Pt2Mo-type Ni2V by DFT (r2SCAN) => highest phonon frequency 350 cm-1, mean phonon frequency 213 cm-1, Debye temperature of the mean phonon frequency 408 K, widest phonon gap 0 cm-1, zero point energy 39.6 meV/atom, isochoric specific heat at 298 K 0.405 J/(g K)